O vacancy with 2 added H near the a-SiO$_2$/a-InGaZnO$_4$ interface (model 2), 0.5 Å from interface 2 on the amorphous InGaZnO$_4$ side by DFT (r2SCAN) (remark: one site in one model; the defect moves or rebonds away from this site; a lower structure may be missing; a nearby site is lower; a lower state of another sort isn't counted; not checked against measurements) => binding energy (positive if bound) relative to 2 free H atoms (charge +2 before and after) 4.77 eV
complex of one oxygen vacancy and 2 hydrogen atoms near the a-Al$_2$O$_3$/a-InGaZnO$_4$ interface, 1.2 Å from interface 1 on the amorphous Al$_2$O$_3$ side by DFT (r2SCAN) (remark: one site in one model; includes a wider rearrangement of the stack; a lower structure may be missing; the passivant doesn't stay bonded at the defect; its depth differs with its charge; not checked against measurements) => binding energy (positive if bound) relative to 2 free H atoms (charge +2 before and after) 4.62 eV